vitreous Y₂Si₂O₇, reaction Si-O + HF → Si-F + H-O of one molecule with one Si-O bond, minimum from a search over such bonds
functional: rev-vdW-DF2 on r2SCAN+rVV10 geometries
remark: the same calculation in r2SCAN+rVV10 missed its lab check on reaction energies; a learned potential made the glass; the search is unsure in glasses with a metal
reaction energy (from the free gas and the empty glass, negative if favourable): -1.20 eV

reaction ZrCp2Cl2* + AlI3* → ZrCp2Cl* + AlClI3* on Al-terminated D023-ZrAl3(110)
functional: RPBE//rev-vdW-DF2
remark: this method puts whole depositions too far uphill
reaction energy (each species adsorbed separately): 0.63 eV

CH₂C(O)CHCO(a) → CHC(O)CHCO(a) + H(a) on the Rh(100) facet
functional: optB88-vdW//rev-vdW-DF2
remark: not checked against measurements
reaction energy (each species adsorbed separately): 0.45 eV

the reaction cyclo[CH(O)CHCHCHCH]* → (Cp)* + O* on Cu(111)
functional: rev-vdW-DF2
remark: not checked against measurements
reaction energy (each species adsorbed separately): -0.62 eV